Computed values

Task: estimate the r²SCAN+rVV10 result for the band of the antisymmetric deformation of SiH3 bonded to Si (2 modes per cell) at the reacting site after the step SiH4(g) → SiH3* + H* (at the two atoms of one dimer (bare Si and bare Si)) on clean Si(001)-2×1 (2.4 nm² cell) (remark: the product may have lower forms).
Answer: harmonic wavenumber (intensity-weighted mean) 937 cm-1 and harmonic wavenumber with D in place of H 671 cm-1

Task: estimate the DFT (PBEsol) result for the band of the symmetric C-H stretch of CH3 bonded to N (2 modes per cell) at the reacting site after the step O-Hf(C5H5)(NMe2)2* → O-HfH(C5H5)(NMe2)* + MeN=CH2 (earlier: HfCp(NMe2)3 binds at O-H and loses NMe2 as HNMe2) on α-cristobalite SiO2(101) with 4.9 single silanols per nm² (1.6 nm² cell) (remark: such values missed their lab check in r2SCAN+rVV10; the product may have lower forms).
Answer: harmonic wavenumber (intensity-weighted mean) 2891 cm-1